Simulation summary

According to DFT-r2SCAN, monoclinic MoBa₃O₆ (space group C2/m) ((010) in-plane biaxial strain of +1%) has a maximum first-shell Ba–neighbour separation r_max of 2.787 Å and a strain perpendicular to the (010) plane of -0.959 %.
According to DFT-PBEsol, BaAl2O4 (space group C2) has a maximum first-shell Ba–neighbour separation r_max of 3.483 Å.